Simulation summary

At the r²SCAN level, rhombohedral Cr3Fe (space group R-3m) shows a longitudinal speed of sound in a polycrystal of 7.108 km/s, a transverse speed of sound in a polycrystal of 3.901 km/s and an elastic Debye temperature of 575.8 K.
According to PBEsol, monoclinic YScIn4N6 (space group C2/m) has a longitudinal speed of sound in a polycrystal of 6.504 km/s, a transverse speed of sound in a polycrystal of 3.677 km/s and an elastic Debye temperature of 522.5 K.
According to PET-OMAD-S (machine-learned potential), orthorhombic ordered Sn0.6Si0.2Ge0.2 (space group Imma) has a longitudinal speed of sound in a polycrystal of 3.878 km/s, a transverse speed of sound in a polycrystal of 2.020 km/s and an elastic Debye temperature of 219.2 K.
According to PBEsol, cubic Sr2MgSn (space group Fm-3m) has a longitudinal speed of sound in a polycrystal of 3.550 km/s, a transverse speed of sound in a polycrystal of 2.043 km/s and an elastic Debye temperature of 212.2 K.
According to PBEsol, tetragonal Pt8CuAg (space group P4/m) has a longitudinal speed of sound in a polycrystal of 4.212 km/s, a transverse speed of sound in a polycrystal of 1.855 km/s and an elastic Debye temperature of 253.7 K.
At the PBEsol level, TaTiNb22 (space group C2/m) shows a longitudinal speed of sound in a polycrystal of 4.976 km/s, a transverse speed of sound in a polycrystal of 1.881 km/s and an elastic Debye temperature of 244.8 K.
At the r²SCAN level, monoclinic Co2Pt3Ni4 (space group C2/m) shows a longitudinal speed of sound in a polycrystal of 5.066 km/s, a transverse speed of sound in a polycrystal of 2.642 km/s and an elastic Debye temperature of 380.6 K.
According to PBEsol, Mo3WRu10Cu2 (space group Imm2) has a longitudinal speed of sound in a polycrystal of 6.464 km/s, a transverse speed of sound in a polycrystal of 3.519 km/s and an elastic Debye temperature of 489.9 K.
According to PET-MAD-S 1.6+D3(BJ) (machine-learned potential), cubic Fr2ScAgCl6 (space group Fm-3m) has a longitudinal speed of sound in a polycrystal of 3.318 km/s, a transverse speed of sound in a polycrystal of 1.850 km/s and an elastic Debye temperature of 200.9 K.
At the PBEsol level, orthorhombic MnPt6Zn5 (space group Cmmm) (remark: not the ground state) shows a longitudinal speed of sound in a polycrystal of 4.449 km/s, a transverse speed of sound in a polycrystal of 2.227 km/s and an elastic Debye temperature of 308.6 K.
According to PBEsol, orthorhombic YLuNi2In4 (space group Amm2) has a longitudinal speed of sound in a polycrystal of 4.177 km/s, a transverse speed of sound in a polycrystal of 2.265 km/s and an elastic Debye temperature of 278.4 K.
At the LDA level, CdZn2HgSe4 (space group I-4) shows a longitudinal speed of sound in a polycrystal of 3.768 km/s, a transverse speed of sound in a polycrystal of 1.704 km/s and an elastic Debye temperature of 196.0 K.
According to PBEsol, monoclinic Sn4Ge6SiC (space group Cm) has a longitudinal speed of sound in a polycrystal of 4.508 km/s, a transverse speed of sound in a polycrystal of 2.559 km/s and an elastic Debye temperature of 294.5 K.
At the MACE-MPA-0+D3(BJ) (machine-learned potential) level, monoclinic ordered Ga0.6Al0.4As0.6P0.2Sb0.2 (space group C2) shows a longitudinal speed of sound in a polycrystal of 5.175 km/s, a transverse speed of sound in a polycrystal of 2.747 km/s and an elastic Debye temperature of 320.0 K.
At the PET-OMat-S (machine-learned potential) level, cubic TaV2Ru (space group F-43m) shows a longitudinal speed of sound in a polycrystal of 5.412 km/s, a transverse speed of sound in a polycrystal of 2.671 km/s and an elastic Debye temperature of 365.1 K.
According to PBEsol, monoclinic Co2PtNi2 (space group C2/m) has a longitudinal speed of sound in a polycrystal of 5.536 km/s, a transverse speed of sound in a polycrystal of 2.921 km/s and an elastic Debye temperature of 431.4 K.